monoclinic Hf$_{2}$CN (space group C2/m, no. 12)
functional: r2SCAN
volume per atom: 12.0 Å³/atom

tetragonal CsTl$_{2}$TaSe$_{4}$ (space group I-42m, no. 121)
functional: optB88-vdW
volume per atom: 34.7 Å³/atom

monoclinic CuCd$_{2}$ScTe$_{4}$ (space group C2, no. 5)
functional: r2SCAN
volume per atom: 32.8 Å³/atom

trigonal yttrium sesquiselenide (Y$_{2}$Se$_{3}$) (space group P-3m1, no. 164)
functional: HSE06
volume per atom: 26.8 Å³/atom

orthorhombic MgCd$_{2}$Zn$_{3}$Te$_{6}$ (space group Pmm2, no. 25)
functional: r2SCAN
volume per atom: 31.6 Å³/atom

ZrNi2Al5 (space group I4/mmm)
functional: HSE06
volume per atom: 14.5 Å³/atom

BeHg2Se2Te (space group P3m1)
functional: SCAN0
volume per atom: 26.2 Å³/atom

tetragonal TaVP$_{2}$O$_{10}$ (space group P4mm, no. 99), at 4 GPa
functional: r2SCAN
volume per atom: 11.2 Å³/atom